Ga₂AlP₃ (Imm2, orthorhombic) was studied in DFT (PBEsol) (remark: doubtful), where its CBM effective mass equals 0.36 m₀.